Computed values

With SevenNet-l3i5 (machine-learned potential), we obtain for a neutral Ti vacancy in Zr3Ti2Si3 in P63/mcm (32-atom cell, from the pure elements) an E_f of 2.97 eV.
With PBEsol, we obtain for NaSbSeTe in R3m a cell parameter a of 4.219 Å, a unit cell dimension c of 21.79 Å, a theoretical density of 5.210 g/cm³, an average nearest-neighbor distance of 2.953 Å and a min. internuclear distance of 2.900 Å.
Calculations on the (11-20) surface plane of TiCuAl in P3m1 (slab thickness = 6.9 Å) with EAM (force field) yield a surface energy σ of 1.42 J m-2.
With PET-OMat-S (machine-learned potential), we obtain for neutral interstitial S in Cd3Hg3SSe5 in P3m1 (36-site supercell, all Δμ = 0 relative to the elemental phases) an E_f of 1.24 eV.
With r2SCAN+rVV10, we obtain for a two-dimensional crystal of CaCdI4 in P2/m (3-layer stack) an IP of 6.81 eV.
With PBEsol, we obtain for a substitutional B impurity in a sheet of C (dopant: B, 3.12%) a calculated energy gap between occupied and unoccupied states of 0.000 eV.
With PBEsol, we obtain for the (110) surface plane of NbZrCN in P4/mmm (slab thickness = 4.5 Å) a work function of 2.89 eV.
With PBEsol, we obtain for the (11-20) surface of Be2Co4GaGe in R-3m (3.8 Å film) a work function of 4.93 eV.
Calculations on a two-dimensional crystal of ordered In0.25Ga0.75Se with PBE+D3(BJ) (remark: doubtful) yield an IP of 5.90 eV.
With MACE-MPA-0 (machine-learned potential), we obtain for NaLiCu2TiSe4 in P-42m a Γ-point frequency of the computational cell's topmost phonon branch of 348.6 cm⁻¹.
Calculations on a two-dimensional crystal of MoSeS with r2SCAN (remark: doubtful) yield an IP of 5.91 eV.
Calculations on WReO6 in P4/mmm with revPBE (remark: doubtful) yield a N(E) within ~0.4 eV of EF of 0.166 states/eV per atom.
With PBE, we obtain for a two-dimensional crystal of TaMoO4 in Pm (2-layer stack) a calculated band gap Eg of 0.00 eV.
Calculations on the (100) surface plane of Zr4PtZn in C2/m (slab thickness = 10.9 Å) with PET-OMAD-S (machine-learned potential) yield a surface energy σ of 1.99 J m-2.
With PBE+D3(BJ), we obtain for ordered Hf0.5Ti0.5Br4 in P2 a V/N of 30.8 A^3/atom.
With PBE, we obtain for La4ScAlLu2O12 in Cm an effective mass of electrons of 2.59 m0.
Calculations on Ag10P2S8ICl3 in Cm with PBEsol yield a theoretical density of 5.354 g/cm³, an average nearest-neighbor distance of 2.336 Å, a cell parameter a of 12.70 Å, a unit-cell edge length b of 14.67 Å, a unit cell dimension c of 6.215 Å and a ∠(a, c) of the conventional cell of 119.2 °.
Calculations on a neutral Ga-site vacancy (site 1 of 3) in In3Ga3As5Sb in P3m1 (36-site supercell, all Δμ = 0 relative to the elemental phases) with r2SCAN+D4 (remark: doubtful: it includes the strain energy of another functional's geometry) yield an E_f of 3.50 eV.
With r2SCAN, we obtain for Se in Pm-3m a N(E) within ~0.4 eV of EF of 0.488 states/eV per atom.
Calculations on 4H-ZnS in P6_3mc with PBE0 yield a calculated band gap Eg of 4.21 eV. In experiments on ZnS (P63mc), the band gap is 3.85 eV (4H).
With r2SCAN, we obtain for the (11-20) surface plane of Nb4C3 in R-3m (slab thickness = 4.7 Å) a surface energy σ of 3.18 J m-2.
Calculations on a sheet of In2TeSe in R3m (1 layer) with HSE06@PBE (remark: doubtful) yield an E_vac − E_CBM of 3.91 eV.
Calculations on ordered Ta1.5Nb0.5O5 in Pm with PBEsol (remark: doubtful: it includes the strain energy of another functional's geometry) yield an enthalpy of mixing ΔH_mix from the Pbam end members Ta2O5 and Nb2O5 of 0.580 meV per atom.
Calculations on a two-dimensional crystal of HfS2 in P6_3/mmc (2-layer stack) with r2SCAN yield an E_vac − E_CBM of 5.92 eV.
Calculations on Be9Mg2Ga in P-62m with r2SCAN (remark: doubtful: the cell and its end members may not have kept one structure) yield an enthalpy of mixing ΔH_mix from the P-6m2 end members Be3Mg and Be3Ga of -68.00 meV per atom.
Calculations on the (10-10) surface of hcp Al in P63/mmc (7.4 Å film) with PBEsol yield a N(E) within ~0.2 eV of EF of 0.420 states/eV per atom.
Calculations on a neutral N-site vacancy in ordered Sc0.5Ga0.5N in R-3m (simulation box of 28 atoms) with PBE yield an average outward relaxation of the first-neighbor shell around the defect of 0.050 Å and a maximum host-atom displacement of 0.064 Å.
Calculations on the (11-20) surface plane of ordered AlP0.6As0.4 in R3m (slab thickness = 5.9 Å) with PBE yield an E_vac − E_CBM of 5.09 eV.
Calculations on a neutral Ni-on-Sn antisite (site 1 of 2) in HfZrNi2Sn2 in R3m (24-atom cell, from the pure elements) with LDA yield an E_f of 3.43 eV.
Calculations on Ti4CN in C2/m with PBE yield a N(E) within ~0.4 eV of EF of 0.608 states/eV per atom.
Calculations on the (110) surface of Fe5PtNi4 in Pmmm (6.3 Å film) with r2SCAN yield a calculated band gap Eg of 0.00 eV.
With PBEsol, we obtain for LaY3Al4O12 in Im-3m a formation energy per atom of -3.32 eV per atom.